Formula  Case  Functional  Remark  Bader charge on C in the ground state [e]  net Bader charge of the core-ionized carbon atom, core-hole charge included [e]  Bader electrons gained by the adsorbate upon core-hole creation (overestimates the charge transfer)
α-quartz SiO₂(0001) with a geminal silanol surface concentration of 9.7 × 10¹⁴ cm⁻²  C atom (in C12H33HfN4; bonded to 2 H, N and C; C-N 1.48 Å, C-C 1.51 Å) of reacted Hf(NEtMe)4 (turned into C12H33HfN4 (with H from the slab, on O)), areal coverage of 0.70 per square nanometer  r2SCAN on r2SCAN+rVV10 geometries  other products may be lower  0.36  -0.77  0.07
F-terminated amorphous Al₂O₃ (7.2 F nm⁻²)  C atom (bonded to 3 H, and to Al of the surface) of intact adsorbed AlMe3, areal coverage of 0.90 per square nanometer  r2SCAN on r2SCAN+rVV10 geometries  one small patch, and a learned potential made the glass; the surface is metastable, as it has a lower form; partly dissociated, with a bond stretched by over 18%; at best metastable, as a reacted form is lower; a bond of the surface opens  -0.62  -1.43  0.14